{"formula": "gas-phase ligand-exchange reaction SiH3I + AlH3 → SiH4 + AlH2I", "xc": "r²SCAN-D4//ωB97X-D3(BJ)", "remark": "not checked against measurements", "H(TS) − H(separated reactants) at 298 K on the singlet (S = 0) surface [kJ/mol]": -7.9}
{"formula": "(101) face of alpha-cristobalite SiO2 carrying 4.9 hydroxyls per square nanometre as single silanols", "case": "O atom (in C4H13N2O3Si; bonded to H and O; accepting an H bond from O, donating an H bond to O) of the adsorbed product of the step O-SiH(NMe2)2* + O3 → O-SiH(NMe2)(NMeCH2-OOOH)* (earlier: SiH(NMe2)3 binds at O-H and loses NMe2 as HNMe2), adsorption density 0.61 nm⁻²", "xc": "HSE06 ΔSCF on r²SCAN+rVV10 geometries", "remark": "not checked against measurements; the product may have lower forms; less sure, as electrons probably drifted into a level that the hole pulls down", "O 1s core-electron binding energy shift (ΔCEBE) relative to O bound to O in an isolated O3 molecule [eV]": -2.18}
{"formula": "a-InZnO (In:Zn = 2:1)", "case": "In atom (bonded to 5 O; to 6 O without the defect; 2.73 Å from the defect) at an O vacancy holding two H (charge +2; as one H on metal and a hydroxyl; the missing O was bonded to 4 In; nearest metals In at 2.1 Å, In at 2.3 Å, In at 2.3 Å, In at 2.7 Å and Zn at 3.7 Å)", "xc": "r2SCAN", "remark": "such values missed their lab check, which had only other elements; a learned potential made the glass", "C_Q (e²qQ/h) of ¹¹⁵In [MHz]": -119, "EFG asymmetry parameter η": 0.40}
{"formula": "NbAl3", "sg": "I4/mmm", "case": "vanadium dopant on a niobium site, chemical potentials bounded by the elemental phases or spontaneous vacancy formation, competing compounds not considered", "xc": "PBEsol on r²SCAN geometries", "remark": "not checked against measurements", "solution energy of V under Nb-rich conditions, relative to bulk V [eV]": 0.70, "solution energy of V under Al-rich conditions, relative to bulk V [eV]": -1.00}
{"formula": "V/Ta(110) (single adatom)", "xc": "r²SCAN+rVV10", "adatom–Ta bond length (shortest) at the most stable site [Å]": 2.57, "perpendicular height over the clean surface's highest atom, in the most favorable site [Å]": 1.90, "atoms-in-molecules (AIM) charge at the lowest-energy site [e]": 0.12, "abs(m_s) of the adatom from Hirshfeld partitioning, lowest-energy adsorption site [μB]": 2.67}
{"formula": "saddle point for the gas-phase Rh(CH3O)2Cl + CH3OH → Rh(CH3O)3 + HCl protonolysis reaction", "case": "S = 0 pathway", "xc": "ωB97X-D3(BJ)", "absolute value of the imaginary frequency [1/cm]": 114, "Hirshfeld charge of the first reactant fragment [e]": 0.03}
{"formula": "zinc substituting for aluminum near the interface of amorphous Al2O3 on amorphous In3GaZn2O8", "case": "layer: amorphous Al2O3, distance from interface 2: 0.7 Å, bonded atoms: 5 O", "xc": "HSE06", "remark": "one site in one model", "total spin moment in charge state -1 [μB]": 0.00, "nearest-neighbor distance of the Zn atom, to O, charge state -1 [Å]": 1.938, "q_IAO(Zn), charge state -1 [e]": 1.55}
{"formula": "borosilicate glass B-O scission by HF2⁻ (aqueous, cluster model B(OH)2-OSi(OH)3)", "case": "associative attack at 1 molar etchant, with 6 more water molecules included explicitly", "xc": "r²SCAN-D4/SMD//B3LYP-D4", "remark": "this method missed its lab check", "overall free-energy barrier ΔG‡ (25 °C, largest climb from the reactants or any earlier minimum) [kJ/mol]": 27.2, "lg(k/s⁻¹) per bond from Eyring theory at 25 °C and c(etchant) = 1 mol/L": 8.0}